Simulation summary

## TlPbI2Br (Cmcm, orthorhombic)
r2SCAN shifted to the HSE06 gap + spin-orbit coupling results
refractive index at long wavelengths: 2.52
electronic permittivity: 6.33
refractive index at 589 nm: 2.85
birefringence at long wavelengths: 0.212
birefringence at 589 nm: 0.367
onset of direct absorption at 1 per μm: 2.32 eV

## L12 NpGa3
r2SCAN results
field gradient Vzz (Ga): 8.80 ×10²¹ V/m²
field gradient's asymmetry (Ga): 0.23
quadrupole coupling size (Ga): 36.4 MHz
highest NQR line (Ga): 18.4 MHz